Simulation summary

BaRh3Ge2 (P6/mmm) was studied in AM05 (remark: doubtful), where its N(E) within ~0.2 eV of EF equals 0.266 states/eV per atom.
WPt2Co (Cmcm) (at 2 GPa) was studied in LDA, where its V/N equals 13.5 Å³/atom.
tetragonal Ta2TiGe2 (P4/mbm, No. 127) (+2.25% shear strain between [001] and [100]) was studied in WC, where its N(E) within ~0.2 eV of EF equals 0.344 states/eV per atom.
trigonal Hf2CaBa3O8 (P-3m1, No. 164) was studied in PBEsol, where its electron band mass equals 0.42 m0.
Within HSE06, cubic HgBaKSb (F-43m, No. 216) is found to have an absorption edge at α = 10 μm⁻¹ of 1.583 eV, a R(589 nm) of 40.13 %, a real part of the complex refractive index at 589 nm of 3.831, a real part of the complex refractive index at 193 nm of 1.725 and an extinction coefficient at 193 nm of 1.890.
Zn4S2SeTe (P3m1) was studied in Stillinger-Weber (force field), where its modulus of rigidity (Hill average) equals 36.56 GPa, its E_VRH equals 97.40 GPa, its elastic stiffness c11 equals 166.7 GPa, its elastic stiffness c12 equals 83.36 GPa, its elastic stiffness c13 equals 62.37 GPa and its elastic stiffness c33 equals 131.5 GPa.
Within PBEsol, orthorhombic Sn2InNi4Sb (Pmm2, No. 25) is found to have a lattice parameter along the a axis of 3.378 Å, a unit-cell edge length b of 3.957 Å, a length of lattice vector c of 9.558 Å, a theoretical density of 9.211 g cm⁻³ and an average nearest-neighbor distance of 2.570 Å.
orthorhombic WO3 (Pbcn, No. 60) (+1.2% uniaxial strain along [001]) was studied in r²SCAN (remark: doubtful), where its harmonic mean of the directional hole effective masses equals 2.332 m0.